A Si-on-P substitution in orthorhombic LaPS (space group Pnma) (Si doping level: 12.5%) was studied in r2SCAN+D3(BJ)-ATM (remark: doubtful: the moment doesn't fit the electron count, so bands are partly filled on this k-mesh), where its total magnetization of the cell equals 0.875 μB and its maximum site-projected spin moment equals 0.150 μB. Within optPBE-vdW, a (0001)-oriented surface of hexagonal intermetallic InSn3 (space group P6_3/mmc) (film thickness 10.9 Å) (remark: doubtful) is found to have an electronic density of states near the Fermi level (within about 0.2 eV) of 0.496 states/eV per atom. Within r2SCAN+rVV10, Ru substituting for Ta in TaS2 (space group R-3m) (1 in 8) is found to have a substitution energy of 1.33 eV. Within DFT (PBEsol), a Mn-on-Ni substitution in tetragonal iron nickel sulfide FeNi2S4 (space group I4_1/amd) (1-in-8 replacement) is found to have a substitution energy of -0.19 eV. A (100)-oriented surface of orthorhombic RhAsS (space group Pmn2_1) (film thickness 9.1 Å) was studied in r2SCAN meta-GGA, where its average nearest-neighbor distance equals 2.289 angstrom, its z_max − z_min of the slab's atomic positions equals 7.508 angstrom and its shortest nearest-neighbor distance equals 2.228 angstrom. A Br-on-S substitution in rhombohedral scandium chromium sulfide Sc3CrS6 (space group R-3) (Br doping level: 16.7%) was studied in PBEsol+SOC, where its total magnetization of the cell equals 3.999 μB, its maximum site-projected spin moment equals 3.442 μB and its magnitude of the largest atomic orbital magnetic moment equals 0.021 μB. The (100) surface of CsGaSe2 (space group C2/c) (10.5 Å film) was studied in r2SCAN meta-GGA, where its E_vac − E_CBM equals 2.50 eV. Within rev-vdW-DF2, a (100)-oriented surface of tetragonal barium yttrium bismuth sulfide Ba2Y2Bi2S (space group I4/mmm) (film thickness 10.3 Å) is found to have an electronic density of states near the Fermi level (within about 0.2 eV) of 1.036 states/eV per atom. An Au-on-Ga substitution in alpha-gallium(III) oxide (space group R-3c) (Au doping level: 25%) was studied in DFT-LDA, where its total magnetization of the cell equals 1.987 μB and its maximum site-projected spin moment equals 0.854 μB. The (11-20) surface of NiB4 (space group R-3m) (10.1 Å film) was studied in DFT-LDA (remark: doubtful: it includes the strain energy of another functional's geometry), where its γ_surf equals 2.62 J m⁻². A (010)-oriented surface of monoclinic intermetallic Ti2W (space group P2_1/m) (film thickness 6.7 Å) was studied in r2SCAN meta-GGA, where its theoretical band gap equals 0.00 eV. A neutral Zn antisite on the Sb site in hexagonal scandium zinc antimonide Sc6ZnSb2 (space group P-62m) (27-atom supercell, referenced to the pure elements) was studied in PET-OMAD-S (machine-learned potential), where its formation energy E_f equals 2.10 eV. A (001)-oriented surface of tetragonal intermetallic Sr4Ag (space group I4/m) (film thickness 8.1 Å) was studied in r2SCAN meta-GGA, where its theoretical band gap equals 0.00 eV. Within HSE06 hybrid DFT, the (010) surface of MoPd5 (space group Cmmm) (5.8 Å film) is found to have an electronic density of states near the Fermi level (within about 0.2 eV) of 0.634 states/eV per atom. Within EV93, monoclinic TlKMg2Cs2Te4 (space group Cm) is found to have an electron effective mass of 0.46 mₑ. monoclinic lanthanum sesquisulfide (space group C2/m) was studied in HSE06 hybrid DFT, where its unit cell dimension a equals 7.375 angstrom, its length of lattice vector b equals 12.71 angstrom, its lattice constant c equals 7.156 angstrom and its conventional unit-cell parameter β equals 109.5 deg. Within SevenNet-l3i5 (machine-learned potential), a Re-on-S substitution (site 1 of 3) in monoclinic pentavanadium octasulfide (space group C2/m) (1-in-16 replacement) is found to have a substitution energy of 3.38 eV. CaMgN12 (space group F222) was studied in r2SCAN meta-GGA, where its V/N equals 12.1 Å³/atom. Within r2SCAN meta-GGA, a (010)-oriented surface of orthorhombic intermetallic Mg3PdAu (space group Cmcm) (film thickness 7.9 Å) is found to have a γ_surf of 0.73 J m⁻². Within HISS+SOC, the (110) surface of TaNi2Al3 (space group P4/mmm) (4.0 Å film) (remark: doubtful) is found to have an electronic density of states near the Fermi level (within about 0.2 eV) of 0.350 states/eV per atom. A neutral Tl antisite on the Sn site in rhombohedral thallium tin trichloride (space group R-3) (simulation box of 30 atoms) was studied in MS-PBEl, where its total magnetization of the cell equals 1.002 μB and its maximum site-projected spin moment equals 0.353 μB. Within DFT (PBEsol), a Sb-on-Bi substitution in cubic intermetallic NiBi2 (space group Pa-3) (1-in-16 replacement) is found to have a substitution energy of -0.27 eV. A neutral Co antisite on the Ni site (next to 4 Co and 8 Ni) in tetragonal intermetallic CoNi6Cu (space group P4/mmm) (32-atom supercell, referenced to the pure elements) was studied in r2SCAN meta-GGA, where its formation energy E_f equals 0.00 eV. A neutral missing Zn atom (next to 12 Zn) in cubic intermetallic VZn7 (space group Fm-3m) (supercell of 32 atoms, under vanadium-rich conditions) was studied in PET-OMat-S (machine-learned potential), where its formation energy E_f equals -0.31 eV. hexagonal lead tetragermanate (space group P-6c2) was studied in HSE06 hybrid DFT, where its theoretical band gap equals 4.84 eV. orthorhombic intermetallic Nb2V3Ru3 (space group Cmmm) was studied in r2SCAN meta-GGA, where its formation energy equals -0.29 eV atom⁻¹. cubic iron gallium germanide Fe6GaGe (space group Fm-3m) was studied in LAK (remark: doubtful: it includes the strain energy of another functional's geometry), where its formation energy equals 0.00 eV atom⁻¹. Within r2SCAN meta-GGA, a neutral missing Sr atom in monoclinic intermetallic SrYPt2Ga2 (space group C2/m) (simulation box of 24 atoms) is found to have a mean outward displacement of first-shell atoms from the defect site of -0.011 angstrom and a largest atomic shift in the host crystal of 0.110 angstrom. A neutral missing P atom in tetragonal lithium nickel phosphide LiNi2P2 (space group I4/mmm) (25-atom supercell, referenced to the pure elements) was studied in MS-PBEl (remark: doubtful: it includes the strain energy of another functional's geometry), where its formation energy E_f equals 2.50 eV. orthorhombic B3AlNAs3 (space group Amm2) was studied in MGGAC, where its directional harmonic mean hole mass ⟨1/m_h*⟩⁻¹ equals 0.293 mₑ. Within DFT-LDA, chalcopyrite zinc tin arsenide (space group I-42d) is found to have a G_VRH of 32.46 GPa, a Young's modulus E in the Hill approximation of 83.24 GPa, an elastic stiffness constant C11 of 91.44 GPa, an elastic stiffness constant C12 of 50.06 GPa, an elastic stiffness constant C13 of 48.97 GPa and an elastic stiffness constant C33 of 94.16 GPa. In the lab, ZnSnAs2 (I-42d) shows a Young's modulus of 98 GPa. A neutral missing As atom (site 1 of 2) in tetragonal ScYAs2O8 (space group I-4m2) (simulation box of 36 atoms) was studied in DD-RSH-CAM, where its theoretical E_gap (HOMO-LUMO) equals 1.111 eV, its total magnetization of the cell equals 5 μB and its maximum site-projected spin moment equals 1.170 μB.